{"formula": "Ti2BN", "sg": "Cmcm", "xc": "r²SCAN", "bulk modulus K [GPa]": 241}
{"formula": "Ca6CdMnO8", "sg": "P4/mmm, tetragonal", "xc": "r2SCAN+U", "magnetic moment [Bohr magnetons per atom]": 0.00}
{"formula": "Ti3Ni13", "sg": "P4/mmm", "case": "(114) surface", "xc": "GGA-PBEsol", "surface formation energy [J/m²]": 2.43}
{"formula": "Y6FeBi2", "sg": "P-62m, hexagonal", "case": "(11-20) surface", "xc": "r²SCAN", "surface formation energy [J/m²]": 0.88}